Simulation summary

RbSrSi2NH6F22 (#1) (start: r²SCAN) was studied in GW (G0W0 from r2SCAN), where its calculated band gap equals 10.96 eV.
Within HSE06, Be2B2O5 (C2) is found to have a calculated band gap of 8.88 eV.
LaAu2InO4 (#99) was studied in r2SCAN, where its calculated band gap equals 0.00 eV.
Within r2SCAN+rVV10, LaAuS (#12) is found to have a calculated band gap of 0.00 eV.